Simulation summary

ZrNbB4 (space group Pmmm), 1 + 1 superlattice
functional: HISS+SOC
density of states within about 0.4 eV of the Fermi level: 0.214 states/eV per atom

Ba2LuNbO6 (space group Fm-3m)
functional: MACE-MPA-0+D3(BJ) (machine-learned potential)
volume: 14.8 Å³ per atom